formula	symmetry	method	remark	ΔH$_{f}$ [eV per atom]	observed
Sc2TeSe	R-3m	rev-vdW-DF2	doubtful: it includes the strain energy of another functional's geometry	-1.42	-
La$_{2}$RuGe	Amm2	HSE06 hybrid DFT	-	-0.65	-
HgZn$_{4}$S$_{2}$Se$_{3}$	R3m	DFT-LDA	doubtful: it includes the strain energy of another functional's geometry	-0.60	-
HfTeH$_{2}$	Pmn2$_{1}$	HSE06 hybrid DFT	-	-0.62	-
Cu$_{2}$Ga$_{2}$Al	P$\bar{3}$m1	rSCAN	doubtful: it includes the strain energy of another functional's geometry	-0.08	-
Mo$_{3}$Mn$_{3}$Ir$_{3}$Si$_{2}$Ge	Imm2	r2SCAN+rVV10	doubtful	-0.41	-
GaBP$_{2}$	Cm	PBEsol+D3	-	-0.30	-
FeRu$_{3}$Al$_{4}$	P4/mmm	r2SCAN meta-GGA	-	-0.61	-
WB$_{2}$	R$\bar{3}$m	vdW-DF-cx	doubtful: it includes the strain energy of another functional's geometry	-0.36	-
LaCu$_{2}$Ni$_{3}$	P6/mmm	HSE06 hybrid DFT	-	-0.18	formation enthalpy -128.3 kJ/mol (298 K)
Nb$_{6}$RhNi	Pm$\bar{3}$	MS-B86bl	-	-0.20	-
In$_{3}$Ga$_{2}$P$_{3}$Sb$_{2}$	R3m	PBEsol+D3(BJ)	doubtful: it includes the strain energy of another functional's geometry	-0.04	-
TiNbCN	Pmm2	r2SCAN+SOC	-	-0.82	-
Cd$_{2}$SnSiAs$_{4}$	I$\bar{4}$	HSE06 hybrid DFT	-	-0.20	-
W$_{2}$SeS$_{2}$Te	P1	HSE06+D3(BJ)	-	-0.67	-
CdS	R3m	HSE06 hybrid DFT	doubtful: it includes the strain energy of another functional's geometry	-0.79	CdS (hexagonal, P63mc): formation enthalpy -161.9 kJ/mol
In$_{5}$N$_{4}$Sb	I$\bar{4}$	PET-OMat-S (machine-learned potential)	-	0.17	-
VSn	P2$_{1}$3	HSE06 hybrid DFT	doubtful: it includes the strain energy of another functional's geometry	0.12	-
Ba$_{3}$SrTa$_{2}$O$_{9}$	P$\bar{3}$m1	HSE06 hybrid DFT	doubtful: it includes the strain energy of another functional's geometry	-3.12	-
Tl$_{2}$HSBr	P2$_{1}$/m	AM05	doubtful: it includes the strain energy of another functional's geometry	-0.45	-
PbHg$_{3}$Te$_{4}$	P$\bar{4}$3m	AM05	-	-0.14	-
CaInF6	Fm-3m	HSE06 hybrid DFT	-	-2.56	-
Ni$_{4}$PtAl$_{5}$	P4/mmm	r2SCAN+rVV10	doubtful: it includes the strain energy of another functional's geometry	-0.74	-
Mg$_{2}$Y$_{3}$Zn	P$\bar{3}$m1	r2SCAN+SOC	-	-0.19	-